Computed values

Task: estimate the PBEsol ΔSCF on r²SCAN+rVV10 geometries result for a Hf atom (in C6H17HfN3; bonded to 3 N and C, and to 2 O of the surface) of the adsorbed product of the step O-Hf(NMe2)3* + O → O-Hf(NMe2)2(NMeCH2)* + OH (earlier: Hf(NMe2)4 binds at O-H and loses NMe2 as HNMe2) on monoclinic HfO2(-111) hydroxylated to 2.3 bridged and 2.3 terminal OH groups/nm² (coverage 0.76 per nm²) (remark: its lab check passed, but had no case like this; the product may have lower forms; less sure for a transition metal in a compound).
Answer: Hf 4f7/2 CLS relative to the substrate component -0.70 eV